Calculated properties

DFT (r2SCAN) gives cubic Sr₂AgGe (Fm3̄m) a states at the Fermi level per eV per atom of its element (Sr 4d) of 0.47, a states at the Fermi level per eV per atom of its element (Ag 4d) of 0.049, a states at the Fermi level per eV per atom of its element (Ge 4s) of 0.017 and a states at the Fermi level per eV per atom of its element (Ge 4p) of 1.12.